Computed values

rev-vdW-DF2 run on Q³ α-cristobalite SiO2(101) surface (4.9 SiOH nm⁻²), band of the antisymmetric Al-C stretch of CH3 bonded to two Al (mixed with the symmetric Al-C stretch of CH3 bonded to Al; one mode per cell) at the reacting site after the step O-SiMe3* + Al2Me6 → O-Al2Me5* + SiMe4 (earlier: SiMe3(NMe2) binds at O-H and loses NMe2 as HNMe2), 1.6 nm² cell (remark: the product may have lower forms) finished: average bond length for the stretching mode = 2.041 Å